{"formula": "Ge3Si11", "sg": "Cm", "case": "neutral Ge vacancy (VGe) (site 1 of 3), 56-atom cell", "xc": "r2SCAN", "mean outward displacement of first-shell atoms from the defect site [Å]": -0.293, "largest atomic shift in the host crystal [Å]": 0.446}
{"formula": "Sn2STe (010) surface", "sg": "Cm", "case": "4.3 Å film", "xc": "LDA", "ionization energy [eV]": 4.84}
{"formula": "Ag4Mg2Ge2Te5S3", "sg": "P1", "xc": "PBE0@PBE", "computed E_g [eV]": 1.80}
{"formula": "NbMoIr2Si2", "sg": "Pmc21", "xc": "PBEsol", "N(E) within ~0.4 eV of E_F [states/eV per atom]": 0.548, "spin polarization P close to the Fermi level [%]": 2.39, "maximum atom-resolved spin moment [Bohr magnetons]": 0.301}
{"formula": "WMoS2Se2", "sg": "P-6m2", "case": "neutral W-on-Se antisite (WSe), 24-atom cell, from the pure elements", "xc": "PBE", "remark": "doubtful: it includes the strain energy of another functional's geometry", "E_f [eV]": 5.64}
{"formula": "brookite TiO2", "sg": "Pbca", "case": "(010) surface, 9.3 Å film", "measured": "TiO2 (phase not stated): ionisation energy = 7.3 eV", "xc": "PBE", "ionization energy [eV]": 7.90}
{"formula": "diamond cubic Si", "case": "neutral vacancy (VSi), 32-atom cell", "xc": "PBEsol", "remark": "doubtful: the moment doesn't fit the electron count, so bands are partly filled on this k-mesh", "net spin magnetization integrated over the cell [Bohr magnetons]": 0.667, "maximum atom-resolved spin moment [Bohr magnetons]": 0.039}
{"formula": "RhSb2Se8", "sg": "P-1", "xc": "PBEsol", "D_calc [g/cm^3]": 6.335, "avg. NN distance r_NN [Å]": 2.532, "lattice parameter along the a axis [Å]": 6.233, "lattice parameter b [Å]": 6.267, "c lattice constant [Å]": 6.595, "mean nearest-neighbour (NN) distance of rhodium for a coordination number of 6 [Å]": 2.494}
{"formula": "ZrTiS4 (010) surface", "sg": "P21/m", "case": "5.5 Å film", "xc": "PET-OMAD-S (machine-learned potential)", "γ_surf [J/m^2]": 0.87}
{"formula": "SnO", "case": "sheet", "xc": "PBEsol", "lattice parameter along the a axis [Å]": 3.279, "lattice parameter b [Å]": 4.545, "avg. NN distance r_NN [Å]": 2.104, "geometric thickness (center to center of the outermost atoms) [Å]": 2.533, "mean nearest-neighbour (NN) distance of tin for a coordination number of 3 [Å]": 2.117}
{"formula": "WMoTe4", "sg": "Pmn21", "case": "2D sheet, 4 layers", "xc": "LDA", "remark": "doubtful: it includes the strain energy of another functional's geometry", "cleavage energy E_cl [J/m^2]": 0.24}
{"formula": "CsCl-type NiMn (110) surface", "case": "10.1 Å film", "xc": "PBE", "remark": "doubtful: it includes the strain energy of another functional's geometry", "γ_surf [J/m^2]": 1.71}
{"formula": "Hf3Zr2N5", "sg": "C2/m", "case": "neutral N vacancy (VN) (next to 2 Hf and 4 Zr), 30-atom cell", "xc": "PBEsol", "N(E) within ~0.4 eV of E_F [states/eV per atom]": 0.330}
{"formula": "LaYO3 (10-10) surface", "sg": "R32", "case": "6.9 Å film", "xc": "r2SCAN+D3(BJ)-ATM", "remark": "doubtful: it includes the strain energy of another functional's geometry", "γ_surf [J/m^2]": 1.11}
{"formula": "8H-ZnS", "sg": "P63mc", "measured": "band gap = 3.83 eV (8H)", "xc": "PBE0@PBE", "computed largest energy gap near the Fermi level [eV]": 4.094, "computed ε(lowest unoccupied) − ε(highest occupied) [eV]": 4.094}
{"formula": "Ru3Rh", "sg": "P-6m2", "case": "under -0.5% of biaxial strain in the (0001) plane", "xc": "LDA", "N(E) within ~0.4 eV of E_F [states/eV per atom]": 0.972}